Simulation summary

Compound  Case  Theory  Remark  Removal energy at the easiest site found, with any ligands taken from the surface [eV]
HCl-covered Si(100), 1.7 molecules/nm² adsorbed on the clean p(2×2) buckled-dimer reconstruction  removal of one surface atom as SiCl2(g), 1.18 nm² cell  rev-vdW-DF2//r²SCAN+rVV10  not checked against measurements; an upper bound  4.81